Calculated properties

gas-phase reaction Ta(NH2)Br4 + NH3 → Ta(NH2)2Br3 + HBr
functional: ωB97X-D3(BJ)
molar entropy of the transition structure for elementary step 2 of 2 on the singlet PES relative to the separated reactants (298 K, 1 bar): -147.0 J/(mol K)
zero-point correction to the barrier measured from the separated reactants for step 2 of 2 on the singlet pathway: -8.1 kJ mol⁻¹

the gas-phase oxidative addition RhCl3 + N2H4 → Rh(NH2)2Cl3
functional: ωB97X-D3(BJ)
remark: a ground state's spin is unsure; spin-contaminated
molar entropy of the transition structure for elementary step 2 of 2 on the singlet PES relative to the separated reactants (298 K, 1 bar): -176.7 J/(mol K)
zero-point correction to the barrier measured from the separated reactants for step 2 of 2 on the singlet pathway: -6.4 kJ mol⁻¹

gas-phase reaction Hf(CH3O)3Cp + Si(OH)3(Si(OH)3) → Hf(Si(OH)3)(CH3O)2Cp + Si(OH)3(OCH3), second reactant: a molecular model of an oxygen vacancy, which is an Si-Si bond; surface modeled: silica
functional: ωB97X-D3(BJ)
remark: another of the model's groups binds in the highest saddle, which may lie too low
molar entropy of the transition structure for elementary step 1 of 2 on the singlet PES relative to the separated reactants (298 K, 1 bar): -261.9 J/(mol K)
zero-point correction to the barrier measured from the separated reactants for step 1 of 2 on the singlet pathway: 14.7 kJ mol⁻¹

gas-phase oxidative addition NbCp(CO)3 + SiH2Cl2 → NbH(SiHCl2)Cp(CO)3
functional: ωB97X-D3(BJ)
molar entropy of the transition structure for elementary step 2 of 2 on the singlet PES relative to the separated reactants (298 K, 1 bar): -190.3 J/(mol K)
zero-point correction to the barrier measured from the separated reactants for step 2 of 2 on the singlet pathway: 1.0 kJ mol⁻¹

ligand-exchange reaction (cod)Ru(CH2CHCH2)2 + BH3 → (cod)RuH(CH2CHCH2) + BH2CH2CHCH2 in the gas phase, cod: 1,5-cyclooctadiene
functional: ωB97X-D3(BJ)
molar entropy of the transition structure for elementary step 1 of 2 on the singlet PES relative to the separated reactants (298 K, 1 bar): -151.5 J/(mol K)
zero-point correction to the barrier measured from the separated reactants for step 1 of 2 on the singlet pathway: 14.7 kJ mol⁻¹

gas-phase reaction Pt(CH2CHCH2)2 + HI → Pt(CH2CHCH2)I + CH3CHCH2
functional: ωB97X-D3(BJ)
molar entropy of the transition structure for elementary step 2 of 2 on the singlet PES relative to the separated reactants (298 K, 1 bar): -124.7 J/(mol K)
zero-point correction to the barrier measured from the separated reactants for step 2 of 2 on the singlet pathway: 5.9 kJ mol⁻¹

gas-phase oxidative addition of Si2H6 to Ru(CH2CHCH2)2 to form Ru(CH2CHCH2)2(SiH3)2
functional: ωB97X-D3(BJ)
molar entropy of the transition structure for elementary step 2 of 2 on the singlet PES relative to the separated reactants (298 K, 1 bar): -185.5 J/(mol K)
zero-point correction to the barrier measured from the separated reactants for step 2 of 2 on the singlet pathway: 12.5 kJ mol⁻¹

gas-phase ligand exchange TaH3Cp2 + AlH3 → TaH4Cp + AlH2Cp
functional: ωB97X-D3(BJ)
molar entropy of the transition structure for elementary step 1 of 2 on the singlet PES relative to the separated reactants (298 K, 1 bar): -148.9 J/(mol K)
zero-point correction to the barrier measured from the separated reactants for step 1 of 2 on the singlet pathway: 10.2 kJ mol⁻¹

gas-phase ligand exchange Rh(EtCp)(chd) + AlH3 → RhH(chd) + AlH2(EtCp), chd: 1,3-cyclohexadiene
functional: ωB97X-D3(BJ)
molar entropy of the transition structure for elementary step 1 of 2 on the singlet PES relative to the separated reactants (298 K, 1 bar): -158.9 J/(mol K)
zero-point correction to the barrier measured from the separated reactants for step 1 of 2 on the singlet pathway: 6.3 kJ mol⁻¹

bimolecular gas-phase exchange MoO2F2 + TiCl4 → MoO2ClF + TiCl3F
functional: ωB97X-D3(BJ)
molar entropy of the transition structure for elementary step 2 of 2 on the singlet PES relative to the separated reactants (298 K, 1 bar): -171.8 J/(mol K)
zero-point correction to the barrier measured from the separated reactants for step 2 of 2 on the singlet pathway: 3.0 kJ mol⁻¹

gas-phase ligand exchange CpNi(allyl) + SiCl(CH3)3 → CpNiCl + Si(CH2CHCH2)(CH3)3
functional: ωB97X-D3(BJ)
transition-state entropy at 298 K and 1 bar relative to the separated reactants, singlet path: -179.3 J/(mol K)
ΔZPE‡, singlet, vs. separated reactants: 4.0 kJ mol⁻¹